PBEsol on HSE06 geometries gives an O vacancy with added S (charge +2; 2.6 Å into the amorphous HfO2 from the interface; nearest its centre are S at 0.0 Å, O at 1.6 Å and In at 2.7 Å) in a stack of amorphous HfO2 on an amorphous In2O3 substrate (remark: atoms' shifts narrowly missed their lab check; one small model of the interface; includes a wider rearrangement of the stack) an initial-state Hf 4f XPS shift produced by the defect at a single atomic site 3.2 Å from its center of 0.45 eV, an initial-state Hf 4f XPS shift produced by the defect at a single atomic site 3.3 Å from its center of 0.33 eV, a defect-induced initial-state O 1s binding-energy shift for one atom 3.4 Å from the defect center (lower-valued of 2 site types at that distance) of 0.11 eV and a change in O 1s binding energy on introducing the defect (initial-state model, single atom, higher in value of 2 kinds of site 3.4 Å from the defect centre) of 0.62 eV.

PBEsol on r²SCAN geometries predicts that La on Ti's site (0.5 Å outside the electrode's outer plane; nearest its centre are La at 0.0 Å, O at 2.4 Å and C at 2.6 Å) in a stack of monoclinic HfO2(001) between Ti3AlC(001) electrodes (remark: atoms' shifts narrowly missed their lab check; one small model of the interface; atoms move off their sites; the stack's own moments are left out) has an initial-state Hf 4f XPS shift produced by the defect at a single atomic site 3.7 Å from its center of -0.44 eV, an initial-state O 1s XPS shift produced by the defect at a single atomic site 3.8 Å from its center of 0.08 eV and an initial-state Ti 2p XPS shift produced by the defect at a single atomic site 3.9 Å from its center of 0.00 eV.